Calculated properties

Formula; Symmetry; Case; Functional; Remark; Result
AgFeAs; P4/nmm; -; PBEsol; doubtful; DOS within ~0.2 eV of EF 0.458 states/eV per atom
Mo₃CrN₄; P6̄m2; Mn_{Cr}, sublattice concentration 1/4; PBEsol; -; "a-axis length 2.796 Å; c 11.06 Å; average distance from the dopant site to its 6 nearest neighbors 2.058 Å; relative change in volume per atom 0.331 %"
Hf₂ZrSe₃Te₃; -; ultrathin sheet; PBEsol; -; "a-axis length 3.759 Å; cell parameter along the b axis 19.84 Å; z_max − z_min of the atomic positions 3.675 Å"
TaMoSSe₃; P3m1; Va_{Ta}×, 24-site supercell; PBEsol; -; DOS within ~0.4 eV of EF 0.236 states/eV per atom